amorphous SiO2 with 4.1 OH per nm², etch step (*O)SiF3 + HF(g) → *OH + SiF4(g) (HF breaking the last Si-O back bond; once the site has reacted with 2 HF), at a site where one Si atom starts bonded to F at 1.56, F at 1.57, F at 1.57, O at 1.60 Å, 1.45 nm² cell | r²SCAN+rVV10 (remark: one patch of a glass that a learned potential made; one site of one small amorphous model; the surface is metastable, as it has a lower form) | new O–H bond length in the product: 0.97 Å